crystal	space group	method	DFT energy gap change upon transition to the B1 (rock-salt) phase [eV]	relative volume change on going to the rocksalt phase [%]
cubic MnTe	#216	the relaxation of a second structure type (r2SCAN)	-1.42	-21.2
cubic MgPo	#216	the relaxation of a second structure type (r2SCAN+rVV10)	-1.28	-21.8